DFT (r2SCAN) predicts that Ta$_6$O (space group C2/m) has an ε″ (interband, 3 eV) of 17 and an ε″ (interband, 5 eV) of 13.